Simulation summary

GGA-PBE run on strontium copper oxide (SrCu₂O₂) (I4₁/amd) finished: ΔEf = -1.37 eV atom⁻¹